Ra2CuSi2O7 in P-421m
functional: r2SCAN+U
average spin moment per Cu atom including induced moments: 1 μ_B

Pb2VO(AsO4)2 in P21/c
functional: r2SCAN+U
average spin moment per V atom including induced moments: 1 μ_B

Fe-langasite Sr3Fe3SbSi2O14
functional: r2SCAN+U
average spin moment per Fe atom including induced moments: 5 μ_B

cubic perovskite BaRuO3 in Pm-3m
functional: DFT (r2SCAN)
average spin moment per Ru atom including induced moments: 2.22 μ_B

MgIn2IrO6 in R3
functional: DFT (r2SCAN)
average spin moment per Ir atom including induced moments: 0.96 μ_B

La2CuFeO6 in R-3
functional: DFT (r2SCAN)
average spin moment per Cu atom including induced moments: 1.27 μ_B
average spin moment per Fe atom including induced moments: 4.26 μ_B

Li6OsO6 in R-3
functional: DFT (r2SCAN)
average spin moment per Os atom including induced moments: 1.96 μ_B

ScCrNbO6 in P-31c
functional: r2SCAN+U
average spin moment per Cr atom including induced moments: 2 μ_B

SrRhO3 in Cmcm
functional: DFT (r2SCAN)
average spin moment per Rh atom including induced moments: 1 μ_B

Mg3Fe2O5 in P-1
functional: DFT (r2SCAN)
average spin moment per Fe atom including induced moments: 3.91 μ_B

TlZnMoF6 in Imma
functional: r2SCAN+U
average spin moment per Mo atom including induced moments: 3 μ_B

MgCr2F12 in P-1
functional: r2SCAN+U+rVV10
average spin moment per Cr atom including induced moments: 1 μ_B